## aqueous conversion of [Zr(C3H2O4)(OH)3(H2O)]⁻ (distorted octahedral, singlet, ligand bound by 2 carboxyl O) to [Zr(C3H2O4)(OH)3]⁻ (trigonal bipyramidal, singlet, ligand bound by 2 carboxyl O), balanced by liquid water; ligand, in any protonation state: malonate
r²SCAN-D4/SMD//B3LYP-D4 with no outer waters results
remark: not checked against measurements
ΔG° at 25 °C: 15.6 kJ/mol

## the aqueous conversion of [Cd(HO2)3(H2O)2]⁻ (trigonal bipyramidal, singlet, ligand bound by 3 O, protonated at O ×3) to [Cd(HO2)2(H2O2)(OH)(H2O)2]⁻ (octahedral, singlet, ligand bound by 2 O and 1 OH, protonated at O ×3 and coordinated O), balanced by liquid water; ligand, in any protonation state: peroxide
ωB97M-V/SMD//B3LYP-D4 with 12 explicit outer waters and a learned potential's vibrations results
remark: not checked against measurements; unsure by about 10 kJ/mol
ΔG° at 25 °C: 6.0 kJ/mol

## aqueous conversion of [Bi(HO2)2(H2O)4]⁺ (octahedral, singlet, ligand bound by 2 O, protonated at O ×2) to [Bi(HO2)2(H2O)5]⁺ (pentagonal bipyramidal, singlet, ligand bound by 2 O, protonated at O ×2), balanced by liquid water; ligand, in any protonation state: peroxide
ωB97M-V/SMD//B3LYP-D4 with 12 explicit outer waters and a learned potential's vibrations results
remark: not checked against measurements; unsure by about 10 kJ/mol
ΔG° at 25 °C: 3.0 kJ/mol

## aqueous conversion of [Cu(C5H7O2)(H2O)] (trigonal planar, singlet, ligand bound by 2 carbonyl O) to [Cu(C5H7O2)(H2O)2] (tetrahedral, singlet, ligand bound by 2 carbonyl O), balanced by liquid water; ligand, in any protonation state: acetylacetonate
ωB97M-V/SMD//B3LYP-D4 with 12 explicit outer waters and a learned potential's vibrations results
remark: not checked against measurements; unsure by about 10 kJ/mol
ΔG° at 25 °C: 2.0 kJ/mol

## aqueous conversion of [Ga(C6H5N3)(OH)(H2O)4]²⁺ (octahedral, singlet, ligand bound by 1 ring N, protonated at ring N) to [Ga(C6H5N3)(OH)(H2O)3]²⁺ (trigonal bipyramidal, singlet, ligand bound by 1 ring N, protonated at ring N), balanced by liquid water; ligand, in any protonation state: benzotriazole
LC-ωPBE-D3(BJ)/SMD//B3LYP-D4 with no outer waters results
remark: not checked against measurements
ΔG° at 25 °C: 11.4 kJ/mol

## aqueous conversion of [Co(C6H5O2)(H2O)4]⁺ (octahedral, quartet, ligand bound by 1 phenolic O and 1 phenolic OH, protonated at coordinated phenolic O) to [Co(C6H5O2)(H2O)3]⁺ (trigonal bipyramidal, quartet, ligand bound by 1 phenolic O and 1 phenolic OH, protonated at coordinated phenolic O), balanced by liquid water; ligand, in any protonation state: catecholate
PBE0-D3(BJ)/SMD//B3LYP-D4 with no outer waters results
remark: not checked against measurements
ΔG° at 25 °C: 3.2 kJ/mol

## aqueous conversion of [Hf(HO2)(O2)(OH)3(H2O)]²⁻ (distorted pentagonal bipyramidal, singlet, ligand bound by 3 O, protonated at O) to [Hf(HO2)(O2)(OH)3]²⁻ (trigonal prismatic, singlet, ligand bound by 3 O, protonated at O), balanced by liquid water; ligand, in any protonation state: peroxide
PBE0-D3(BJ)/SMD//B3LYP-D4 with no outer waters results
remark: not checked against measurements
ΔG° at 25 °C: -10.4 kJ/mol

## aqueous conversion of [TiO(CHO2)(OH)(H2O)3] (distorted octahedral, singlet, ligand bound by 1 carboxyl O) to [TiO(CHO2)(OH)(H2O)2] (square pyramidal, singlet, ligand bound by 1 carboxyl O), balanced by liquid water; ligand, in any protonation state: formate
PBE0-D3(BJ)/SMD//B3LYP-D4 with no outer waters results
remark: not checked against measurements
ΔG° at 25 °C: -4.7 kJ/mol

## aqueous conversion of [Cr(SO4)(H2O)5]⁺ (octahedral, quartet, ligand bound by 1 sulfuryl O) to [Cr(SO4)(H2O)4]⁺ (octahedral, quartet, ligand bound by 2 sulfuryl O), balanced by liquid water; ligand, in any protonation state: sulfate
LC-ωPBE-D3(BJ)/SMD//B3LYP-D4 with no outer waters results
remark: not checked against measurements
ΔG° at 25 °C: 9.7 kJ/mol

## aqueous conversion of [SiO(C6H4O2)(OH)2]²⁻ (tetrahedral, singlet, ligand bound by 1 phenolic O) to [Si(C6H4O2)(OH)4]²⁻ (trigonal bipyramidal, singlet, ligand bound by 1 phenolic O), balanced by liquid water; ligand, in any protonation state: catecholate
PBE0-D3(BJ)/SMD//B3LYP-D4 with no outer waters results
remark: not checked against measurements
ΔG° at 25 °C: 12.7 kJ/mol

## aqueous conversion of [Zr(C2O4)(OH)3(H2O)]⁻ (distorted octahedral, singlet, ligand bound by 2 carboxyl O) to [Zr(C2O4)(OH)3]⁻ (trigonal bipyramidal, singlet, ligand bound by 2 carboxyl O), balanced by liquid water; ligand, in any protonation state: oxalate
r²SCAN-D4/SMD//B3LYP-D4 with no outer waters results
remark: not checked against measurements
ΔG° at 25 °C: 15.7 kJ/mol

## the aqueous conversion of [Mg(C2O4)(H2O)4] (octahedral, singlet, ligand bound by 2 carboxyl O) to [Mg(C2O4)(H2O)5] (octahedral, singlet, ligand bound by 1 carboxyl O), balanced by liquid water; ligand, in any protonation state: oxalate
ωB97M-V/SMD//B3LYP-D4 with no outer waters results
remark: not checked against measurements
ΔG° at 25 °C: 33.0 kJ/mol

## aqueous conversion of [Zn(NH3)2(OH)(H2O)2]⁺ (trigonal bipyramidal, singlet) to [Zn(NH3)2(OH)(H2O)]⁺ (tetrahedral, singlet), equation balanced using liquid H2O
PBE0-D3(BJ)/SMD//B3LYP-D4 with no outer waters results
remark: not checked against measurements
ΔG° at 25 °C: -9.5 kJ/mol

## the aqueous conversion of [Co(OH)2(H2O)4] (octahedral, quartet) to [Co(OH)2(H2O)2] (tetrahedral, quartet), balanced by liquid water
ωB97M-V/SMD//B3LYP-D4 with no outer waters results
remark: not checked against measurements
ΔG° at 25 °C: -11.2 kJ/mol

## the aqueous conversion of [Fe(NH3)2(OH)(H2O)3]²⁺ (octahedral, sextet) to [Fe(NH3)2(OH)(H2O)2]²⁺ (trigonal bipyramidal, sextet), balanced by liquid water
r²SCAN-D4/SMD//B3LYP-D4 with no outer waters results
remark: not checked against measurements
ΔG° at 25 °C: 22.5 kJ/mol

## aqueous conversion of [PbF(OH)(H2O)2] (seesaw, singlet) to [PbF(OH)(H2O)] (trigonal pyramidal, singlet), equation balanced using liquid H2O
PBE0-D3(BJ)/SMD//B3LYP-D4 with no outer waters results
remark: not checked against measurements
ΔG° at 25 °C: -6.9 kJ/mol

## aqueous conversion of [Cu(C2H4NO2)(H2O)3]⁺ (square pyramidal, doublet, ligand bound by 1 O on N and 1 carbonyl O, protonated at amide N) to [Cu(C2H4NO2)(H2O)4]⁺ (octahedral, doublet, ligand bound by 1 O on N and 1 carbonyl O, protonated at amide N), balanced by liquid water; ligand, in any protonation state: acetohydroxamate
LC-ωPBE-D3(BJ)/SMD//B3LYP-D4 with no outer waters results
remark: not checked against measurements
ΔG° at 25 °C: 11.2 kJ/mol

## the aqueous conversion of [Cu(C2H3O2)(H2O)5]⁺ (octahedral, doublet, ligand bound by 1 carboxyl O) to [Cu(C2H3O2)(H2O)4]⁺ (square pyramidal, doublet, ligand bound by 1 carboxyl O), balanced by liquid water; ligand, in any protonation state: acetate
r²SCAN-D4/SMD//B3LYP-D4 with no outer waters results
remark: not checked against measurements
ΔG° at 25 °C: -0.4 kJ/mol

## aqueous conversion of [Ni(C4H4O6)(H2O)5] (octahedral, triplet, ligand bound by 1 carboxyl O, protonated at alcohol O ×2) to [Ni(C4H4O6)(H2O)3] (octahedral, triplet, ligand bound by 1 alcohol OH and 2 carboxyl O, protonated at alcohol O and coordinated alcohol O), balanced by liquid water; ligand, in any protonation state: L-tartrate
PBE0-D3(BJ)/SMD//B3LYP-D4 with no outer waters results
remark: not checked against measurements
ΔG° at 25 °C: -6.3 kJ/mol

## the aqueous conversion of [Cu(NO2)(H2O)5]⁺ (octahedral, doublet, ligand bound by 1 N) to [Cu(NO2)(H2O)4]⁺ (square pyramidal, doublet, ligand bound by 1 N), balanced by liquid water; ligand, in any protonation state: nitrite
r²SCAN-D4/SMD//B3LYP-D4 with no outer waters results
remark: not checked against measurements
ΔG° at 25 °C: -1.3 kJ/mol

## aqueous conversion of [Fe(C5H7O2)(OH)(H2O)3]⁺ (octahedral, sextet, ligand bound by 2 carbonyl O) to [Fe(C5H7O2)(OH)(H2O)2]⁺ (trigonal bipyramidal, sextet, ligand bound by 2 carbonyl O), balanced by liquid water; ligand, in any protonation state: acetylacetonate
PBE0-D3(BJ)/SMD//B3LYP-D4 with no outer waters results
remark: not checked against measurements
ΔG° at 25 °C: 5.6 kJ/mol

## aqueous conversion of [YCl2(H2O)6]⁺ (dodecahedral, singlet) to [YCl2(H2O)4]⁺ (octahedral, singlet), equation balanced using liquid H2O
PBE0-D3(BJ)/SMD//B3LYP-D4 with no outer waters results
remark: not checked against measurements
ΔG° at 25 °C: 5.2 kJ/mol

## aqueous conversion of [Ti(C6H4O2)2(H2O)2] (distorted octahedral, singlet, ligand bound by 4 phenolic O) to [Ti(C6H4O2)(C6H5O2)(OH)(H2O)2] (octahedral, singlet, ligand bound by 3 phenolic O, protonated at phenolic O), balanced by liquid water; ligand, in any protonation state: catecholate
ωB97M-V/SMD//B3LYP-D4 with no outer waters results
remark: not checked against measurements
ΔG° at 25 °C: 9.6 kJ/mol

## reaction [Sc(OH)₂(H₂O)₄]⁺ (octahedral, singlet) → [Sc(OH)₂(H₂O)₃]⁺ (trigonal bipyramidal, singlet) in water, equation balanced using liquid H2O
r²SCAN-D4/SMD//B3LYP-D4 with no outer waters results
remark: not checked against measurements; a structure keeps a stray imaginary mode
ΔG° at 25 °C: 13.8 kJ/mol